H-covered Ru(0001) (θ = 1 ML, fcc sites), surface Ru atom (bonded to 4 H and 9 Ru, and to Si of the adsorbate; 0.3 Å above the adsorbate-free surface's top heavy atom; one of 2 alike) beside intact adsorbed SiH2(NEt2)2, coverage 0.63 per nm² by PBEsol ΔSCF on r²SCAN+rVV10 geometries (remark: its lab check passed, but had no case like this; at best metastable, as a reacted form is lower) → Ru 3d5/2 binding energy (referenced to the Fermi level, calibrated to one measured line) 279.92 eV, ΔBE(Ru 3d5/2) vs. the substrate peak -0.07 eV
α-cristobalite SiO2(101) with 4.9 single silanols per nm², band of the rock of CH3 bonded to Si (mixed with the antisymmetric Si-C stretch of CH3 bonded to Si; the 3rd highest in wavenumber of 3 such; 2 modes per cell) at the reacting site before the step O-SiMe3* + AlMe3 → O-AlMe2* + SiMe4 (earlier: SiMe3(NMe2) binds at O-H and loses NMe2 as HNMe2), 1.6 nm² cell by GGA-PBEsol (remark: such values missed their lab check in r2SCAN+rVV10; less sure, as it couples to atoms that were held) → intensity-weighted band center in the harmonic approximation 641 cm^-1
outward diffusion of nitrogen at the ferromagnetic Ni(111) surface, 2.1 N atoms/nm², from its most stable site up to 2.15 Å deep to that on the surface by r²SCAN+rVV10 on rescaled rev-vdW-DF2 geometries (remark: the same calculation in rev-vdW-DF2 missed its lab check) → overall energy barrier without zero-point correction 0.49 eV
(OH + H)/AlN(10-10) (one Al-OH bond per top Al, one N-H bond per top N), surface O atom (bonded to H and Al, and to Si of the adsorbate; donating an H bond to O; level with the adsorbate-free surface's top heavy atom) beside intact adsorbed SiH2Cl2, coverage 1.08 per nm² by PBEsol ΔSCF on r²SCAN+rVV10 geometries (remark: its lab check passed, but had no case like this; the surface is metastable, as it has a lower form) → binding energy E_b of the oxygen 1s level with respect to the vacuum level of the surface without adsorbates (calibrated to one measured line) 537.62 eV
free-standing (210) slab of antipolar orthorhombic (Pbca) Hf₀.₅Zr₀.₅O₂ with 8 cation layers, indexed on a 10.0 × 5.2 × 5.1 Å cell, Hf and Zr in alternate planes, with 3 H2O taken up on each face per 73 Å² cell by one-shot HSE06 on r²SCAN+rVV10 orbitals and geometries (remark: not checked against measurements; sensitive to the arrangement of H; the k-mesh can miss a band edge) → IP (surface with the higher vacuum level) 7.02 eV, ionisation energy on the lower-vacuum-level side 6.94 eV, χ (face with higher E_vac) 1.70 eV, electron affinity of the surface with the lower vacuum level 1.63 eV, calculated E_gap (counting any surface states) 5.32 eV
baddeleyite-type HfO₂, Hg_Hf, charge -1, spin 1/2, about C1 symmetry, nucleus: Hf with 7 O at 2.01 to 2.32 Å, 4.65 Å from the atom with the most spin by r²SCAN on HSE06 geometries (remark: the isotropic part lacks core polarization) → isotropic component of the ¹⁷⁷Hf hyperfine tensor 12.3 MHz, ¹⁷⁷Hf dipolar HFC A_dip (A∥ = A_iso + 2A_dip) 2.31 MHz
amorphous Ga-Zn-O with Ga:Zn = 2:1, O atom (of a hydroxyl; neighbours Ga at 1.94 Å (which has 4 O), Zn at 2.11 Å (4 O), Zn at 2.14 Å (4 O); H at 0.974 Å; 0.97 Å from the defect) at interstitial H (charge +1; as a hydroxyl; nearest metals Ga at 2.4 Å, Zn at 2.5 Å, Zn at 2.6 Å, Ga at 2.8 Å and Ga at 3.1 Å) by r²SCAN (remark: not checked against measurements; a learned potential made the glass; without the cell's charged background, about 0.2 eV higher per unit of positive charge; with the core hole its sign may differ) → initial-state ΔBE(O 1s) vs. the O mean in the defect-free film 1.84 eV, initial-state O 1s core-level shift (CLS) from the same atom's binding energy in the pristine structure 2.26 eV
thermal ALD of MoSi2 on Mo/Si-terminated tetragonal MoSi2(110) from MoBr4, then Si3H8, doses: 10 Pa for 2 s then 100 Pa for 10 s, with 5 s purges by a mean-field microkinetic model on rev-vdW-DF2 (worse than guessing on published processes) (remark: this model missed its lab check; growth from the precursor alone may be false; no growth of MoSi2; that may be false, as this functional puts deposition too far uphill) → net Mo growth per cycle at 100 °C 0.00 atoms/nm², net Si growth per cycle at 100 °C 0.00 atoms/nm², net Mo growth per cycle at 200 °C 0.00 atoms/nm², net Si growth per cycle at 200 °C 0.00 atoms/nm², net Mo growth per cycle at 300 °C 0.029 atoms/nm², net Si growth per cycle at 300 °C 0.057 atoms/nm²